Task: estimate the r2SCAN meta-GGA result for Al14P8Te9 [P21].
Answer: ΔE_f -0.61 eV per atom